First-principles data

crystal & space group & functional & avg. Im ε_inter for λ from 800 to 2500 nm \\
\hline
Pd7BiSb2 & I4/mmm & DFT (r2SCAN) & 49 \\